First-principles data

1. (100) IrPtGe2 surface (Pmn2_1, No. 31), film thickness 7.3 Å: LDA nearest-neighbor distance averaged over all atoms 2.418 Å, z_max − z_min of the slab's atomic positions 5.693 Å, shortest interatomic contact 2.392 Å
2. (11-20) Al2PSb surface (P3m1, No. 156), film thickness 12.3 Å: PBEsol nearest-neighbor distance averaged over all atoms 2.426 Å, z_max − z_min of the slab's atomic positions 11.43 Å, shortest interatomic contact 2.313 Å
3. TaNbN2 (P-6m2), (11-20) surface, 5.9 Å film: PBEsol nearest-neighbor distance averaged over all atoms 2.058 Å, z_max − z_min of the slab's atomic positions 4.356 Å, shortest interatomic contact 1.991 Å
4. (010) TaW surface (Cmmm, No. 65), film thickness 13.9 Å: PBE nearest-neighbor distance averaged over all atoms 2.760 Å, z_max − z_min of the slab's atomic positions 11.58 Å, shortest interatomic contact 2.699 Å
5. (010) loellingite FeAs2 surface, film thickness 12.0 Å: PBE (remark: doubtful) nearest-neighbor distance averaged over all atoms 2.333 Å, z_max − z_min of the slab's atomic positions 10.80 Å, shortest interatomic contact 2.251 Å
6. (100) orthorhombic NiSi surface (Pnma, No. 62), film thickness 10.4 Å: PBE nearest-neighbor distance averaged over all atoms 2.283 Å, z_max − z_min of the slab's atomic positions 9.421 Å, shortest interatomic contact 2.244 Å
7. (100) In2SeS surface (Pmn2_1, No. 31), film thickness 4.1 Å: PBE nearest-neighbor distance averaged over all atoms 2.556 Å, z_max − z_min of the slab's atomic positions 3.208 Å, shortest interatomic contact 2.488 Å
8. (110) RuIr surface (P4/mmm, No. 123), film thickness 3.8 Å: PBE nearest-neighbor distance averaged over all atoms 2.566 Å, z_max − z_min of the slab's atomic positions 1.709 Å, shortest interatomic contact 2.564 Å
9. GaAlAsSb (P3m1), (11-20) surface, 4.2 Å film: PBE nearest-neighbor distance averaged over all atoms 2.486 Å, z_max − z_min of the slab's atomic positions 2.932 Å, shortest interatomic contact 2.430 Å
10. SnGeSe2 (P2_1/m, No. 11), free-standing 2D crystal, 3 layers thick: rev-vdW-DF2 nearest-neighbor distance averaged over all atoms 2.642 Å, vertical height h between the lowest and highest atoms 14.16 Å, average layer spacing d_avg 5.671 Å
11. As2Sb2Br5ClI6, free-standing 2D crystal: r2SCAN nearest-neighbor distance averaged over all atoms 2.570 Å, vertical height h between the lowest and highest atoms 3.527 Å, lattice parameter along the a axis 7.457 Å, lattice parameter b 12.97 Å, average Cl nearest-neighbor distance 2.227 Å, average Br nearest-neighbor distance 2.403 Å
12. (101) BaMn2P2 surface (I4/mmm, No. 139), film thickness 10.8 Å: PBEsol nearest-neighbor distance averaged over all atoms 2.424 Å, z_max − z_min of the slab's atomic positions 9.682 Å, shortest interatomic contact 2.214 Å
13. WMoTe4 (Cm, No. 8), free-standing 2D crystal, 1L: PBE+D3(BJ) nearest-neighbor distance averaged over all atoms 2.716 Å, vertical height h between the lowest and highest atoms 3.637 Å, lattice parameter along the a axis 3.498 Å, lattice parameter b 6.058 Å
14. (110) L10 FePt surface (P4/mmm, No. 123), film thickness 5.7 Å: PBEsol nearest-neighbor distance averaged over all atoms 2.625 Å, z_max − z_min of the slab's atomic positions 3.739 Å, shortest interatomic contact 2.613 Å
15. (100) LaCu2Ge2 surface (I4/mmm, No. 139), film thickness 8.5 Å: PBE nearest-neighbor distance averaged over all atoms 2.583 Å, z_max − z_min of the slab's atomic positions 6.689 Å, shortest interatomic contact 2.413 Å
16. (100) Ni3Sn surface (Pmmn, No. 59), film thickness 6.3 Å: PBEsol nearest-neighbor distance averaged over all atoms 2.529 Å, z_max − z_min of the slab's atomic positions 4.473 Å, shortest interatomic contact 2.497 Å